Q: What does r²SCAN+rVV10 with HSE06 band edges give for the point defect V_P in ordered KMgAs0.5P0.5 (No. 99)?
A: The charge-state transition level (2+/+) referenced to the VBM is 0.50 eV, the charge-state transition level (2+/+) under the CBM is 1.77 eV, the charge-state transition level (+/0) referenced to the VBM is 1.94 eV and the charge-state transition level (+/0) under the CBM is 0.33 eV.

Task: estimate the r²SCAN+rVV10 with HSE06 band edges result for the point defect Zr_Er in CsErZnSe3 (No. 63) (remark: 4f levels left out).
Answer: charge-state transition level (+/0) referenced to the VBM 1.99 eV, charge-state transition level (+/0) under the CBM 1.06 eV, charge-state transition level (0/−) referenced to the VBM 2.79 eV and charge-state transition level (0/−) under the CBM 0.26 eV

Task: estimate the PBE0 result for a nearest-neighbor V_Hf–H_i pair in HfSiO4 (No. 141) (remark: v_Hf–H_i(-5) may not be converged).
Answer: charge-state transition level (3−/5−) referenced to the VBM 7.17 eV

Q: What does r²SCAN with HSE06 band edges give for the point defect S_O in ErPO4 (No. 141) (remark: further charges may be stable; 4f levels left out)?
A: The charge-state transition level (0/2−) referenced to the VBM is 6.26 eV and the charge-state transition level (0/2−) under the CBM is 1.82 eV.

Task: estimate the DD-RSH-CAM result for the point defect V_N in CaCN2 (No. 166).
Answer: charge-state transition level (+/0) referenced to the VBM 4.95 eV, charge-state transition level (+/0) under the CBM 1.30 eV, charge-state transition level (0/−) referenced to the VBM 5.57 eV and charge-state transition level (0/−) under the CBM 0.67 eV

Task: estimate the HSE06 hybrid DFT result for the point defect V_Au in AgAuO2 (No. 14) (remark: further charges may be stable).
Answer: charge-state transition level (+/−) referenced to the VBM 0.80 eV and charge-state transition level (+/−) under the CBM 1.02 eV

Task: estimate the r²SCAN with HSE06 band edges result for interstitial Bi in Y3BiO7 (P-1) (remark: further charges may be stable).
Answer: charge-state transition level (3+/+) referenced to the VBM 1.35 eV and charge-state transition level (3+/+) under the CBM 1.70 eV

Task: estimate the HSE06 hybrid DFT result for the point defect Cl_Se in In6Se7 (No. 11) (Wyckoff position 2e at (0.83, 0.25, 0.97)) (remark: further charges may be stable).
Answer: charge-state transition level (+/0) referenced to the VBM 0.31 eV and charge-state transition level (+/0) under the CBM 0.00 eV

Q: What does DD-RSH-CAM give for the point defect W_Nb in InNbO4 (No. 12)?
A: The charge-state transition level (+/0) referenced to the VBM is 4.59 eV and the charge-state transition level (+/0) under the CBM is 1.91 eV.

Task: estimate the HSE06 hybrid DFT result for the point defect Cl_O in C15H12Br2N2O3 (No. 9) (Wyck. 4a, frac. coords. 0.22 0.09 0.71).
Answer: charge-state transition level (+/0) referenced to the VBM 1.78 eV and charge-state transition level (+/0) under the CBM 1.40 eV

Q: What does HSE06 hybrid DFT give for the point defect Ni_Al in BaSr2AlO4F (No. 140)?
A: The charge-state transition level (+/0) referenced to the VBM is 0.31 eV, the charge-state transition level (+/0) under the CBM is 5.81 eV, the charge-state transition level (0/−) referenced to the VBM is 2.27 eV, the charge-state transition level (0/−) under the CBM is 3.84 eV, the charge-state transition level (−/2−) referenced to the VBM is 4.68 eV and the charge-state transition level (−/2−) under the CBM is 1.44 eV.

Task: estimate the DD-RSH-CAM result for Sn on In's site in In3GaO6 (R-3).
Answer: charge-state transition level (+/0) referenced to the VBM 4.07 eV and charge-state transition level (+/0) under the CBM 0.02 eV

Q: What does r²SCAN+rVV10 with HSE06 band edges give for the point defect F_Se in Tl2HfSe3 (No. 11) (Wyckoff position 2e at (0.13, 0.25, 0.69))?
A: The charge-state transition level (+/0) referenced to the VBM is 1.01 eV and the charge-state transition level (+/0) under the CBM is 0.01 eV.

Task: estimate the DD-RSH-CAM result for the point defect Hg_Cd in HgCd2S3 (No. 9) (Wyck. 4a, frac. coords. 0.5 0.08 0.5).
Answer: charge-state transition level (2+/0) referenced to the VBM 0.12 eV and charge-state transition level (2+/0) under the CBM 1.81 eV

Task: estimate the r2SCAN meta-GGA result for a nearest-neighbor Ge_Y–Si_Y pair in C-type Y2O3.
Answer: charge-state transition level (3+/2+) referenced to the VBM -0.10 eV, charge-state transition level (2+/0) referenced to the VBM 2.57 eV and charge-state transition level (0/2−) referenced to the VBM 4.18 eV

Task: estimate the r²SCAN with HSE06 band edges result for the point defect F_S in Zn2OS (No. 122).
Answer: charge-state transition level (+/0) referenced to the VBM 2.53 eV and charge-state transition level (+/0) under the CBM 0.03 eV

Task: estimate the r²SCAN with HSE06 band edges result for the point defect V_Ge in ordered BeSn0.5Ge0.5P2 (No. 82) (remark: further charges may be stable).
Answer: charge-state transition level (+/0) referenced to the VBM 0.25 eV and charge-state transition level (+/0) under the CBM 1.38 eV

Task: estimate the HSE06 hybrid DFT result for the point defect Cl_O in Sr2GeO4 (No. 14) (Wyckoff position 4e at (0.14, 0.17, 0.14)).
Answer: charge-state transition level (+/−) referenced to the VBM 4.40 eV and charge-state transition level (+/−) under the CBM 1.13 eV

Task: estimate the r²SCAN+rVV10 with HSE06 band edges result for Sn on In's site in wurtzite InSb (P63mc).
Answer: charge-state transition level (+/0) referenced to the VBM 0.37 eV and charge-state transition level (+/0) under the CBM 0.00 eV

Q: What does r²SCAN with HSE06 band edges give for the point defect Si_P in gamma-MnP4 (Wyck. 4a, frac. coords. 0.03 0.42 0.76)?
A: The charge-state transition level (0/−) referenced to the VBM is 0.04 eV and the charge-state transition level (0/−) under the CBM is 1.68 eV.

Task: estimate the HSE06 hybrid DFT result for Ca on Al's site next to Y on Al's site in α-Al2O3 (R-3c).
Answer: charge-state transition level (2+/+) referenced to the VBM 0.31 eV, charge-state transition level (2+/+) under the CBM 7.79 eV, charge-state transition level (+/0) referenced to the VBM 0.53 eV, charge-state transition level (+/0) under the CBM 7.58 eV, charge-state transition level (0/−) referenced to the VBM 1.18 eV and charge-state transition level (0/−) under the CBM 6.93 eV

Q: What does HSE06 hybrid DFT give for the point defect N_S in tetragonal PtS?
A: The charge-state transition level (0/−) referenced to the VBM is 0.41 eV and the charge-state transition level (0/−) under the CBM is 1.25 eV.

Q: What does HSE06 hybrid DFT give for the point defect Sn_Bi in BiAsO4 (No. 14)?
A: The charge-state transition level (+/−) referenced to the VBM is 2.49 eV and the charge-state transition level (+/−) under the CBM is 2.33 eV.

Q: What does r²SCAN with HSE06 band edges give for the point defect Cl_O in CoBO3 (No. 167)?
A: The charge-state transition level (+/0) referenced to the VBM is 2.21 eV and the charge-state transition level (+/0) under the CBM is 1.05 eV.